First-principles data

We ran DFT (r2SCAN) on AgAl$_{4}$O$_{7}$ [C2/m, #12] and found that its energy relative to competing phases is 70 meV atom⁻¹. We ran r2SCAN+U on VO [Pmmn] and found that its energy relative to competing phases is -2 meV atom⁻¹. We ran r2SCAN+U on Ca5V3O13 [P-3] and found that its energy relative to competing phases is -11 meV atom⁻¹. We ran DFT (r2SCAN) on Cd$_{2}$ZnBeSe$_{4}$ [Pmn2$_{1}$, #31] and found that its energy relative to competing phases is 30 meV atom⁻¹. When TcGaAl [P3$_{2}$12, #153] is calculated with r2SCAN+rVV10, the energy relative to competing phases is 21 meV atom⁻¹ and the DOS(E$_{F}$) is 0.63 per eV per atom. When Sr$_{4}$YAlO$_{6}$Cl$_{2}$ [Pmma, #51] is calculated with r2SCAN+rVV10, the energy relative to competing phases is 32 meV atom⁻¹. We ran r2SCAN+rVV10 on ScSbO$_{4}$ [Pnc2, #30] and found that its energy relative to competing phases is -78 meV atom⁻¹. When Ni$_{5}$OF$_{8}$ [P-1, #2] is calculated with r2SCAN+U, the energy relative to competing phases is 60 meV atom⁻¹. We ran r2SCAN+rVV10 on Ga$_{2}$AlN$_{3}$ [Cmc2$_{1}$, #36] and found that its energy relative to competing phases is 1 meV atom⁻¹ and its E$_{coh}$ per atom is 5.07 eV per atom. We ran DFT (r2SCAN) on CrZr31O15N33 [P1] and found that its energy relative to competing phases is 35 meV atom⁻¹. When AgBeGaTe$_{3}$ [Cc, #9] is calculated with r2SCAN+rVV10, the energy relative to competing phases is 22 meV atom⁻¹ and the E$_{coh}$ per atom is 3.27 eV per atom. We ran r2SCAN+rVV10 on Ni$_{2}$Cu$_{2}$Zn$_{3}$Ge [P4/mmm, #123] and found that its energy relative to competing phases is 43 meV atom⁻¹ and its DOS(E$_{F}$) is 0.34 per eV per atom. We ran DFT (r2SCAN) on LiAlSi2C3 [P63/mmc] and found that its energy relative to competing phases is 160 meV atom⁻¹. When Y$_{5}$W$_{4}$Mo$_{2}$O$_{26}$ [P-1, #2] is calculated with r2SCAN+U, the energy relative to competing phases is 52 meV atom⁻¹. We ran DFT (r2SCAN) on Tc$_{3}$P [C2/m, #12] and found that its energy relative to competing phases is 26 meV atom⁻¹. When La$_{2}$Zn$_{2}$O$_{2}$Te$_{2}$Se [I-4m2, #119] is calculated with DFT (r2SCAN), the energy relative to competing phases is 27 meV atom⁻¹.